Simulation summary

[transition-state theory on rev-vdW-DF2//r²SCAN+rVV10] Mo(110) (clean surface), reaction [C5H4N]* + Ru(EtCp)2 → EtCp* + [C5H4N]Ru(EtCp)* (Ru(EtCp)2 = bis(ethylcyclopentadienyl)ruthenium) at a full inhibitor layer of pyridine (bound by pyridine → C5H4N* + ½ H2; 4.6 per nm²), less one molecule per cell,, A = 1.54 nm², P = 10 Pa (remark: not checked against measurements; from a constrained structure, not a true saddle; the final products' energy is unknown; with estimated vibrations): log₁₀ of the net reaction rate per surface site (s⁻¹) at 150 °C, side reactions ignored = -35.2, log₁₀ of the net reaction rate per surface site (s⁻¹) at 250 °C, side reactions ignored = -28.7, log₁₀ of the net reaction rate per surface site (s⁻¹) at 350 °C, side reactions ignored = -24.3
[transition-state theory on HSE06-D3(BJ)//r²SCAN+rVV10] a-Al₂O₃ with a surface OH coverage of 7.2 per nm², reaction O-H* + WCl5 → O-WCl4* + HCl at a full inhibitor layer of bis(dimethylamino)dimethylsilane (bound by SiMe2(NMe2)2 + H* → SiC4H12N* + C2H7N; 1.8 per nm²), A = 1.11 nm², P = 10 Pa (remark: not checked against measurements; from a constrained structure, not a true saddle; one patch of a glass that a learned potential made; the slab has a lower form; the top may be a constrained point on the way into the layer; with estimated vibrations): log₁₀ of the net reaction rate per surface site (s⁻¹) at 250 °C, side reactions ignored = 3.0, log₁₀ of the net reaction rate per surface site (s⁻¹) at 400 °C, side reactions ignored = 2.1, log₁₀ of the net reaction rate per surface site (s⁻¹) at 550 °C, side reactions ignored = 1.7
[HSE06 ΔSCF on r²SCAN geometries] 2H-tungsten disulfide [P6₃/mmc], sulfur divacancy, 2H polytype, at the measured lattice, charge 0, atom: S with 3 W at 2.39 to 2.44 Å, 3.0 Å from the defect (remark: such values missed their lab check, which had only other elements): ΔBE(S 2p) vs. defect-free bulk = 0.08 eV
[ωB97M-V/SMD//B3LYP-D4] NH₃-mediated Si–O bond hydrolysis in SiF₃–OSiH₃ (SiO₂ cluster model) in water, 3 additional explicit H₂O, etchant at 1 mol L⁻¹, associative reaction path (remark: this method missed its lab check): E_elec(RC) rel. to isolated reactants = -30.5 kJ/mol, electronic energy of adduct IM1 with respect to the separated reactants = -51.7 kJ/mol, electronic energy ΔE of the second TS (transfer of 2 H) measured from the separated reactants = -49.5 kJ/mol, electronic energy of the adduct intermediate IM2 with respect to the separated reactants = -115.6 kJ/mol, electronic energy at the third saddle point (forming Si···O bond) with the separated reactants taken as zero = -85.4 kJ/mol, IM3 adduct electronic energy (vs. free reactants) = -98.5 kJ/mol
[ωB97M-V without VV10//ωB97X-D3(BJ)] gaseous GeMe3(tBu), name: (tert-butyl)trimethylgermane: total dipole moment = 0.03 D
[HSE06 + Boltzmann transport with a constant relaxation time] D022 niobium trialuminide, cell and coordinates from the r²SCAN meta-GGA (remark: the same calculation in r2SCAN missed its lab check on Hall coefficients for a constant mean free path; the mean Hall coefficient's sign depends on the scattering that is assumed): weak-field ordinary Hall coefficient at 295 K with the magnetic field along the a axis = -86.3 ×10⁻¹⁰ m³/C, ordinary part of the weak-field Hall coefficient at 295 K for H//c (R_H < 0 if electron-like) = 51.9 ×10⁻¹⁰ m³/C, ordinary ⟨R_H⟩ (295 K, B → 0, orientation average) = -40.2 ×10⁻¹⁰ m³/C
[ωB97M(2)//PBE0-D3(BJ)] gas-phase reaction SnH2(OH2) → SnH2 + H2O (remark: not checked against measurements): bond strength as the dissociation enthalpy at T = 298 K = 49.1 kJ/mol
[LDA] polar o-Hf₀.₅Zr₀.₅O₂ with 6.25% of the cations replaced by Te, fully relaxed, one Hf₁₅Zr₁₅Te₂O₆₄ SQS, uniform switching through the tetragonal P4_2/nmc structure (remark: not checked against measurements): ferroelectric switching barrier = 68.8 meV per formula unit, E_reversed − E_initial (dopants fixed in place) = 2.4 meV per formula unit, spontaneous polarization P_s (half the switched charge along c) = 52.7 μC cm⁻²
[r²SCAN + T-matrix and Boltzmann transport] AlN (aluminum nitride), B substitutional on N, charge state -2, free-carrier scattering neglected, defect concentration 1 × 10²⁰ cm⁻³, directionally averaged (remark: this method missed its lab check on dopants that give free carriers; the defect's scattering is probably a little low; the change in the bonds probably reaches beyond the atoms calculated): lattice thermal conductivity reduction at 300 K = 45 %, Δ(1/κ) at 300 K = 2.4 m K/kW
[B2GP-PLYP-D3(BJ)//ωB97X-D3(BJ)] gas-phase TaF₄(OH) fragmenting into TaF₃(OH) and atomic fluorine (remark: not checked against measurements): BDE(0 K) = 6.05 eV
[HISS + transition-state theory with a kT/h prefactor] a-HfO₂/a-In₂O₃ interface with a nearby oxygen vacancy, 2.4 Å into the amorphous In2O3 from interface 1, total charge +2, reaction: H in the O vacancy + H on a nearby anion → the vacancy + H2 (remark: one path at one site in one model; an end point may not be fully relaxed; may include a change elsewhere in the stack; the reactants have a lower arrangement; not checked against measurements): log10(k_f/s⁻¹) with zero-point energy correction at 125 °C = -4.9, log10(k_f/s⁻¹) with zero-point energy correction at 400 °C = 2.6
[PBEsol on r²SCAN geometries] Ti₅Si₃ (pentatitanium trisilicide) [P6₃/mcm], Cu substitutional on Ti, most stable of the symmetry-inequivalent sites (remark: not checked against measurements): Cu impurity formation energy, referenced to bulk Cu and bulk Ti = 1.67 eV
[transition-state theory on r²SCAN+rVV10 (no better than guessing on published processes)] bare Ru(0001) versus amorphous SiO2 with 4.1 OH per nm², initial uptake of tris(tert-butoxy)(hydroxy)silane with no inhibitor, precursor at 10 Pa (remark: this method missed its lab check on sticking probabilities; first steps on ideal surfaces, not a film's selectivity; one patch of a glass that a learned potential made; the limits are for a further step that takes 1 s or no time; the slab has a lower form; this approach missed its lab check on selectivity): lower estimate of log10 of the relative uptake rate, Ru(0001) vs. SiO₂, at T = 150 °C = 0.0, lower estimate of log10 of the relative uptake rate, Ru(0001) vs. SiO₂, at T = 250 °C = 4.7, lower estimate of log10 of the relative uptake rate, Ru(0001) vs. SiO₂, at T = 350 °C = 5.1, upper limit of log10 of the uptake rate on Ru(0001) over that on SiO₂ at 150 °C = 4.1, upper limit of log10 of the uptake rate on Ru(0001) over that on SiO₂ at 250 °C = 6.1, upper limit of log10 of the uptake rate on Ru(0001) over that on SiO₂ at 350 °C = 6.9
[r²SCAN with semicore states] InGaZnO₄ in the amorphous state, O atom (bonded to 1 In and 2 Ga at 1.85 to 2.09 Å), defect-free, melt-quenched sample 7 (remark: such values missed their lab check; a learned potential made the glass): oxygen-17 quadrupolar coupling C_Q = 7.10 MHz
[PBE0-D3(BJ)] gaseous ScCp2(OMe): total dipole moment = 0.58 D, HOMO level = -6.12 eV, theoretical HOMO-LUMO energy gap = 4.85 eV, ZPE correction to the electronic energy = 550.3 kJ/mol, entropy at 298 K and standard pressure = 477 J/(mol K), harmonic wavenumber of the strongest infrared band = 1208 cm^-1
[ωB97M-V//r²SCAN+rVV10 with a CCSD(T) cluster correction] amorphous SiO2 with 4.1 OH per nm², etch step (*O)2Si(OH)2 + H2O(g) → (*O)Si(OH)3 + *OH (H2O breaking the Si-O back bond, with a neighbouring group of the surface as the proton's relay), at a site where one Si atom starts bonded to O at 1.60, O at 1.63, O at 1.64, O at 1.64 Å, 1.45 nm² cell (remark: r2SCAN+rVV10 missed its lab check on barriers; a higher saddle may lie on the way; one patch of a glass that a learned potential made; one site of one small amorphous model; the surface is metastable, as it has a lower form): activation barrier relative to the adsorbed state = 2.37 eV, transition-state energy relative to the separated reactants = 1.74 eV, reverse reaction barrier = 1.88 eV